Calculated properties

The (110) surface of ZrIrCuAl (space group F-43m) (8.9 Å film) was studied in r2SCAN, where its DOS within ~0.2 eV of EF equals 0.560 states/eV per atom.
Within r2SCAN+rVV10, the (10-11) surface plane of NiSn (space group P6/mmm) (thickness t = 8.3 Å) is found to have a DOS within ~0.2 eV of EF of 0.696 states/eV per atom.
Within rev-vdW-DF2, the (100) surface plane of La3Pd (space group Pnma) (thickness t = 10.8 Å) is found to have a DOS within ~0.2 eV of EF of 1.307 states/eV per atom.
A (100) film of MgScHf (about 8 Å thick, with Zn for the outermost Mg) was studied in PBEsol, where its DOS within ~0.2 eV of EF equals 1.279 states/eV per atom.
The (100) surface plane of Fe4Pt4Ni (space group I4/mmm) (thickness t = 4.0 Å) was studied in r2SCAN, where its DOS within ~0.2 eV of EF equals 0.757 states/eV per atom and its largest single-site spin moment (m_max) equals 3.244 μB.
The (110) surface plane of ZrAu2 (space group I4/mmm) (thickness t = 12.5 Å) was studied in LDA, where its DOS within ~0.2 eV of EF equals 0.541 states/eV per atom.
The (001) surface plane of Cu2InSn (space group Pmmn) (thickness t = 7.1 Å) was studied in LDA (remark: doubtful), where its DOS within ~0.2 eV of EF equals 0.382 states/eV per atom.
V2Te3 (space group C2/m) was studied in HSE06+D3(BJ), where its DOS within ~0.2 eV of EF equals 0.294 states/eV per atom.
Within HSE06, YNi2Cu (space group R-3m) is found to have a DOS within ~0.2 eV of EF of 0.337 states/eV per atom and a Fermi velocity averaged over the Fermi surface of 6.574 10⁵ m/s.
Within HSE06, CoAuIn3 (space group P3m1) is found to have a DOS within ~0.2 eV of EF of 0.236 states/eV per atom.
Ti3W4 (space group Fmm2) was studied in HISS, where its DOS within ~0.2 eV of EF equals 0.770 states/eV per atom.
Ti6NO2 (space group P-31m) was studied in r2SCAN, where its DOS within ~0.2 eV of EF equals 0.634 states/eV per atom.